Simulation summary

Compound	Case	Functional	Remark	Result
amorphous oxide with a metal composition of In:Ga:Zn = 4:1:1	In atom (neighbours O at 2.03, 2.06, 2.10 and 2.14 Å; nearest metal Ga at 3.41 Å; 4.33 Å from the defect) at an O vacancy (charge +1; the missing O was bonded to 4 In; nearest metals In at 1.8 Å, In at 2.1 Å, In at 2.2 Å, In at 2.6 Å and In at 3.6 Å)	HSE06 on r2SCAN geometries	a learned potential made the glass; this form is never the stable one in HSE06	net s spin on the atom (in its PAW sphere) 0.003 electrons; net p spin on the atom (in its PAW sphere) 0.001 electrons; net d spin on the atom (in its PAW sphere) 0.000 electrons
a-InGaZnO4 (cooling rate 3 K/ps)	Zn atom (neighbours O at 1.92, 1.96, 1.99 and 2.20 Å; H at 1.68 Å; nearest metal Ga at 2.99 Å; 1.68 Å from the defect) at interstitial H (charge 0; as H on metal; nearest metals Zn at 1.7 Å, Ga at 2.1 Å, Ga at 2.6 Å, In at 2.9 Å and In at 3.3 Å)	r2SCAN meta-GGA	a learned potential made the glass; the structure isn't a minimum in HSE06; this form is never the stable one in HSE06	net s spin on the atom (in its PAW sphere) -0.014 electrons; net p spin on the atom (in its PAW sphere) -0.004 electrons; net d spin on the atom (in its PAW sphere) 0.108 electrons
amorphous In-Ga-Zn oxide (In:Ga:Zn = 2:1:2)	In atom (neighbours O at 2.07, 2.19, 2.26 and 2.61 Å; nearest metal Zn at 2.89 Å; 2.74 Å from the defect) with the most spin in its sphere at an O vacancy holding one H (charge 0; as H on metal; the missing O was bonded to 1 In, 1 Ga and 1 Zn; nearest metals Ga at 1.8 Å, Zn at 1.9 Å, In at 2.7 Å, Zn at 3.0 Å and Zn at 3.3 Å)	HSE06 on r2SCAN geometries	a learned potential made the glass; it may ionize in a larger cell; this form is never the stable one in HSE06	net s spin on the atom (in its PAW sphere) 0.242 electrons; net p spin on the atom (in its PAW sphere) 0.078 electrons; net d spin on the atom (in its PAW sphere) 0.002 electrons
amorphous In-Ga-Zn oxide (In:Ga:Zn = 1:4:1)	Ga atom (neighbours O at 1.78, 1.85 and 1.85 Å; nearest metal In at 3.01 Å; 1.67 Å from the defect) at an O vacancy (charge +1; the missing O was bonded to 1 In, 1 Ga and 1 Zn; nearest metals Ga at 1.7 Å, In at 2.0 Å, Zn at 2.5 Å, Ga at 3.2 Å and Ga at 3.5 Å)	HSE06 on r2SCAN geometries	a learned potential made the glass; this form is never the stable one in HSE06	net s spin on the atom (in its PAW sphere) 0.042 electrons; net p spin on the atom (in its PAW sphere) 0.073 electrons; net d spin on the atom (in its PAW sphere) 0.017 electrons
amorphous InZnO_x (In/Zn = 1/5)	O atom (neighbours Zn at 1.90 Å (which has 4 O), Zn at 1.93 Å (4 O), Zn at 2.05 Å (4 O), In at 2.30 Å (5 O); 2.5 Å from the defect) at interstitial H (charge 0; as H on metal; nearest metals Zn at 1.8 Å, In at 2.0 Å, Zn at 2.8 Å, Zn at 2.9 Å and Zn at 3.0 Å)	HSE06 on r2SCAN geometries	a learned potential made the glass; the structure isn't a minimum in HSE06; this form is never the stable one in HSE06	net s spin on the atom (in its PAW sphere) 0.004 electrons; net p spin on the atom (in its PAW sphere) 0.064 electrons
amorphous In-Zn oxide (In:Zn = 2:1)	O atom (neighbours Zn at 1.86 Å (which has 4 O), In at 2.04 Å (5 O), In at 2.13 Å (6 O); 2.33 Å from the defect) at an O vacancy holding two H (charge +1; as two H on metals; the missing O was bonded to 3 In and 1 Zn; nearest metals In at 2.2 Å, In at 2.2 Å, In at 2.5 Å, Zn at 2.6 Å and In at 3.3 Å)	r2SCAN meta-GGA	a learned potential made the glass; the structure isn't a minimum in HSE06; this form is never the stable one in HSE06	net s spin on the atom (in its PAW sphere) 0.004 electrons; net p spin on the atom (in its PAW sphere) 0.113 electrons
amorphous oxide with a metal composition of In:Ga:Zn = 2:1:1	O atom (neighbours Ga at 1.86 Å (which has 5 O), Ga at 1.93 Å (5 O), In at 2.16 Å (4 O); 3.34 Å from the defect) at an O vacancy (charge +1; the missing O was bonded to 2 In and 1 Ga; nearest metals In at 1.9 Å, Ga at 2.2 Å, In at 2.2 Å, Zn at 3.8 Å and In at 3.9 Å)	HSE06 on r2SCAN geometries	a learned potential made the glass; this form is never the stable one in HSE06	net s spin on the atom (in its PAW sphere) 0.003 electrons; net p spin on the atom (in its PAW sphere) 0.046 electrons
amorphous oxide with a metal composition of In:Ga:Zn = 3:2:1	Ga atom (neighbours O at 1.80, 1.83 and 1.90 Å; nearest metal In at 2.95 Å; 2.37 Å from the defect) with the most spin in its sphere at an O vacancy (charge +1; the missing O was bonded to 1 In, 1 Ga and 1 Zn; nearest metals Zn at 2.1 Å, In at 2.4 Å, Ga at 2.4 Å, Ga at 2.6 Å and Zn at 3.2 Å)	HSE06 on r2SCAN geometries	a learned potential made the glass; this form is never the stable one in HSE06	net s spin on the atom (in its PAW sphere) 0.066 electrons; net p spin on the atom (in its PAW sphere) 0.093 electrons; net d spin on the atom (in its PAW sphere) 0.015 electrons